First-principles data

Cu$_{2}$CaSr$_{3}$ [P4/mmm] by SevenNet-0 (machine-learned potential) -> heat of formation 0.0 eV atom⁻¹
PtRh$_{2}$Ru [I4/mmm] by hybrid DFT (HSE06) (remark: doubtful: it includes the strain energy of another functional's geometry) -> heat of formation 0.0 eV atom⁻¹
Nb2Ti2CN3 [Pm] by DFT (r2SCAN) -> heat of formation -1.2 eV atom⁻¹
K$_{4}$SiCN$_{4}$ [C2/m] by PET-MAD-S 1.6 (machine-learned potential) -> heat of formation -0.4 eV atom⁻¹
BGa4P4Sb [R3m] by PET-MAD-S 1.6 (machine-learned potential) -> heat of formation -0.2 eV atom⁻¹
InAlPdBa [R3m] by hybrid DFT (HSE06) -> heat of formation -0.6 eV atom⁻¹
In$_{3}$RhPd$_{5}$Gd$_{3}$ [Imm2] by DFT (PBEsol) -> heat of formation -0.8 eV atom⁻¹
GaZn$_{3}$Sr [I4mm] by hybrid DFT (HSE06) -> heat of formation -0.3 eV atom⁻¹
KBaSb [F-43m] by WC -> heat of formation -0.8 eV atom⁻¹
TlTeO$_{3}$F [P2$_{1}$/m] by DFT-LDA (remark: doubtful: it includes the strain energy of another functional's geometry) -> heat of formation -1.3 eV atom⁻¹
Co$_{4}$Fe$_{3}$Ge [P4/mmm] by DFT-LDA (remark: doubtful: it includes the strain energy of another functional's geometry) -> heat of formation 0.0 eV atom⁻¹
AlCuTa [P-62m] by DFT (r2SCAN) -> heat of formation -0.1 eV atom⁻¹
Al$_{2}$Na$_{2}$Po$_{3}$Te [Fmm2] by PBEsol+SOC (remark: doubtful: it includes the strain energy of another functional's geometry) -> heat of formation -0.4 eV atom⁻¹
Cd$_{4}$BeTe$_{5}$ [I-4] by PET-OMat-S (machine-learned potential) -> heat of formation -0.4 eV atom⁻¹
SnRh$_{6}$Sb [Fm-3m] by hybrid DFT (HSE06) (remark: doubtful: it includes the strain energy of another functional's geometry) -> heat of formation -0.4 eV atom⁻¹
Ru$_{5}$Ta [Cmmm] by DFT (PBEsol) -> heat of formation -0.1 eV atom⁻¹
BaLi$_{2}$AsP [I4mm] by PET-MAD-S 1.6 (machine-learned potential) -> heat of formation -1.0 eV atom⁻¹
CaSrO$_{2}$ [I4$_{1}$/amd] by r²SCAN+D3(BJ)-ATM -> heat of formation -3.1 eV atom⁻¹
ScAg$_{2}$NaCl$_{6}$ [R-3] by DFT (PBEsol) -> heat of formation -1.4 eV atom⁻¹
Au$_{5}$Pd$_{3}$Pt$_{4}$ [Cm] by DFT-LDA (remark: doubtful: it includes the strain energy of another functional's geometry) -> heat of formation 0.0 eV atom⁻¹
Zn$_{2}$Pt$_{2}$LaEu [P-3m1] by DFT (r2SCAN) -> heat of formation -0.9 eV atom⁻¹
PtRuMoW [Ama2] by DFT (r2SCAN) -> heat of formation 0.0 eV atom⁻¹
PbFeMn$_{2}$ [P4/mmm] by hybrid DFT (HSE06) (remark: doubtful) -> heat of formation 0.1 eV atom⁻¹
Al$_{4}$CuRh$_{3}$ [P4/mmm] by MACE-MPA-0 (machine-learned potential) -> heat of formation -0.9 eV atom⁻¹
Pt4Pb [I4/m] by PET-MAD-S 1.6 (machine-learned potential) -> heat of formation 0.0 eV atom⁻¹
Sc2Zr2Au [I4/mmm] by revTPSS (remark: doubtful: it includes the strain energy of another functional's geometry) -> heat of formation -0.3 eV atom⁻¹
Ga$_{2}$Ti$_{3}$Zr$_{3}$P [P-62m] by PET-OMat-S (machine-learned potential) -> heat of formation -0.7 eV atom⁻¹
In$_{4}$CsI$_{5}$ [I4/m] by vdW-DF3-opt2 -> heat of formation -0.9 eV atom⁻¹
AlScCO [P6$_{3}$mc] by DFT (PBEsol) -> heat of formation -1.8 eV atom⁻¹
Zr2NbMoC3 [R3m] by r²SCAN+D3(BJ)+SOC -> heat of formation -0.6 eV atom⁻¹
In$_{3}$Sc$_{2}$YTe$_{6}$ [C2/m] by DFT (r2SCAN) -> heat of formation -1.1 eV atom⁻¹
Ta2W4Ti [R-3m] by DFT (r2SCAN) -> heat of formation 0.0 eV atom⁻¹